DFT results

lithium hexafluoroniobate [Fm-3m, no. 225], gap: own, wavelength: 589, thickness: 500; r2SCAN meta-GGA; calculated absorption onset relative to the band gap: 0.06 eV; calculated Kane energy at the minimum direct band gap: 0.00 eV; variation of the optical absorption onset with polarisation: 0.00 eV; absorption coefficient at 589 nm: 0.00 per μm; theoretical maximum solar cell efficiency for a film 500 nm thick: 0.0 %; index of refraction at 589 nm: 1.56
ZrRa2Se4 [I4/mmm, no. 139], gap: HSE06, wavelength: 589, thickness: 500; an independent-particle absorption spectrum (r²SCAN+rVV10, shifted to HSE06's gap); calculated absorption onset relative to the band gap: 0.16 eV; index of refraction at 589 nm: 3.32; double refraction for 589 nm light: 0.149